DFT results

When Na$_4$CeNp$_3$N$_8$ [R$\bar{3}$m, No. 166] is calculated with DFT-r2SCAN, the size of the spin moment per neptunium atom with spin-orbit interaction included is 1.55 Bohr magnetons, the size of the spin moment per nitrogen atom with spin-orbit interaction included is 0.12 Bohr magnetons and the net spin moment with SOC is 4.62 μB per formula unit. When TlRhBr6 [C2/m] is calculated with DFT-HSE06, the calculated direct gap E$_g$^dir is 2.12 eV, the calculated band gap including spin-orbit coupling is 2.03 eV and the calculated spin-orbit-corrected direct band-gap energy is 2.10 eV.